When the reaction Ru(Me-amd)2(CO)2* → Ru(Me-amd)2(CO)* + CO* on Ru(0001) precovered with 1.3 Me-amd per nm² (1.59 nm² cell, Me-amd: N,N'-dimethylacetamidinate) is calculated with rev-vdW-DF2 (remark: the search may have missed a lower arrangement of the layer), the r(Ru···C) of the scissile bond in the transition structure is 2.65 Å, the magnitude of the TS imaginary frequency with the slab atoms held fixed is 170 cm⁻¹, the net charge on the adsorbate at the saddle point (Bader partitioning) is -1.27 e and the ΔE$_{ZPE}$‡ for the forward reaction is -0.04 eV.
When the reaction Ru(cyclo[C(CH2CH2)CHCHCHCH])(EtCp)* → Ru(EtCp)* + cyclo[C(CH2CH2)CHCHCHCH]* on Al/Ru-terminated RuAl(110) is calculated with rev-vdW-DF2, the r(Ru···C) of the scissile bond in the transition structure is 2.72 Å, the magnitude of the TS imaginary frequency with the slab atoms held fixed is 160 cm⁻¹, the net charge on the adsorbate at the saddle point (Bader partitioning) is -1.29 e and the ΔE$_{ZPE}$‡ for the forward reaction is -0.01 eV.